DFT results

formula	system	theory	remark	segregation energy from its most stable site in bulk W (negative if bound) (most stable site) [eV]
C at the Σ17 (530)[001] symmetric tilt grain boundary in bcc W	1.14 solute atoms per nm²	DFT-r2SCAN	this method missed its lab check	-2.83